Within transition-state theory on rev-vdW-DF2//r²SCAN+rVV10, the reaction MoOF3* + H2 → MoHF3(OH)* on β-Si3N4(0001) with 6.0 OH and 6.0 NH per nm², carrying the product of O-H* + MoOF4 → O-MoOF3* + HF (at a gas pressure of 10 Pa, in a 1.50 nm² simulation cell) (remark: not checked against measurements; the precursor's own reaction is doubtful; the product can fall back, so it assumes a further step that takes 1 s; the slab has a lower form; with estimated vibrations) is found to have a lg(r$_{net}$ / s⁻¹) per site, competing pathways excluded, T = 150 °C of -25.9, a lg(r$_{net}$ / s⁻¹) per site, competing pathways excluded, T = 250 °C of -23.1, a lg(r$_{net}$ / s⁻¹) per site, competing pathways excluded, T = 350 °C of -21.3 and a lg(r$_{net}$ / s⁻¹) per site, competing pathways excluded, T = 450 °C of -20.0. Within transition-state theory on rev-vdW-DF2//r²SCAN+rVV10, the reaction Ru(EtCp)2 → C14H17Ru* + H* (by C-H scission; Ru(EtCp)2 = bis(ethylcyclopentadienyl)ruthenium) at a full inhibitor layer of hexafluoroacetylacetone (enol) (bound by Hhfac → C5HO2F6* + ½ H2; 2.5 per nm²) on bare Ru(0001) slab (at a gas pressure of 10 Pa, in a 1.57 nm² simulation cell) (remark: not checked against measurements; assumes that the H is carried off; the inhibitors move aside, over an unknown barrier; with estimated vibrations) is found to have a lg(r$_{net}$ / s⁻¹) per site, competing pathways excluded, T = 150 °C of -3.7, a lg(r$_{net}$ / s⁻¹) per site, competing pathways excluded, T = 250 °C of -3.4 and a lg(r$_{net}$ / s⁻¹) per site, competing pathways excluded, T = 350 °C of -3.0.